Computed values

| formula | symmetry | case | theory | remark | result |
|---|---|---|---|---|---|
| SrCa4Au2 | - | thin (001)-oriented layer, about 8 Å thick (on the ordered crystal's own axes) | DFT-r2SCAN | - | computed E_gap 0.00 eV |
| triclinic Ag8Cu | P-1, no. 2 | - | TM | doubtful: it includes the strain energy of another functional's geometry | formation enthalpy 0.05 eV per atom |